Computed values

Calculations on a neutral titanium self-interstitial in ZrTi2VS8 in P-1 (36 atoms/cell) with PBEsol yield a D(E) averaged from about 0.4 eV below to about 0.4 eV above EF of 0.474 states/eV per atom, a spin polarization near EF of 24.16 %, a net spin magnetisation per cell of 4.231 μB and a largest on-site spin moment of 1.090 μB. With r²SCAN+SOC, we obtain for BaLaAu4 in I-4m2 a theoretical bandgap energy of 0.0 eV. With PBEsol, we obtain for the alpha-cesium perrhenate (001) surface in I4_1/amd (d_slab = 11.0 Å) a theoretical Eg^dir of 4.314 eV. Calculations on the La5Ag4 (010) surface in C2/m (d_slab = 8.0 Å) with vdW-DF-cx (remark: doubtful: it includes the strain energy of another functional's geometry) yield a surface formation energy of 1.1 J/m². With HISS, we obtain for B2 PdAl (remark: doubtful) a D(E) averaged from about 0.4 eV below to about 0.4 eV above EF of 0.271 states/eV per atom. With optB88-vdW, we obtain for the (110) surface of LaYInGa in F-43m (5.3 Å film) a D(E) averaged from about 0.2 eV below to about 0.2 eV above EF of 1.143 states/eV per atom. Calculations on Sr2TiO3F2 in P4/nmm with HSE06 yield a theoretical Eg^dir of 4.722 eV. Calculations on Ba2CaAg2S4 in C2/m with MACE-MPA-0 (machine-learned potential) yield a lowest optical phonon frequency at Γ (imaginary shown as negative) of 34.83 cm^-1. Calculations on the Zr2TiO6 (100) surface in P4_2/mnm (d_slab = 4.8 Å) with HSE06 yield a surface formation energy of 1.0 J/m². Calculations on tungsten-site molybdenum in VW2CN2 in P-6m2 (1 of 8 replaced) with r²SCAN yield a unit-cell parameter a of 2.853 Å, a lattice parameter c of 8.282 Å, an average nearest-neighbor distance at the 6-coordinate dopant site of 2.174 Å and a ΔV_atom/V_atom of -0.115 %. Calculations on the FePt2Au (11-20) surface in R-3m (d_slab = 8.3 Å) with r²SCAN yield a work function of 4.8 eV. With r²SCAN+rVV10, we obtain for the LaPdIn4 (110) surface in Cmcm (d_slab = 13.2 Å) a work function of 3.7 eV. Calculations on the Ta4MoCr (110) surface in P4/mmm (d_slab = 6.7 Å) with r²SCAN yield a work function of 4.7 eV. With r²SCAN, we obtain for Zn substituting for Co in CoSi4 in I4/mmm (1 in 5) a unit-cell parameter a of 3.740 Å, a lattice parameter c of 10.30 Å, an average nearest-neighbor distance at the 8-coordinate dopant site of 2.418 Å and a ΔV_atom/V_atom of 3.434 %. With PBEsol, we obtain for CaNiO3 in R-3c an elastic stiffness constant C33 of 256.0 GPa, an elastic stiffness constant C44 of 15.59 GPa, a Hill-averaged Poisson ratio of 0.423, a polycrystalline P-wave velocity of 6.652 km s⁻¹, a polycrystalline transverse sound velocity of 2.426 km s⁻¹ and a θD from the mean sound velocity of 380.9 K. With HSE06, we obtain for a slab cut parallel to the (110) plane of ScAg8Zn2 (approximately 8 Å thick, indexed in the unit cell of the ordered structure) a work function of 4.2 eV.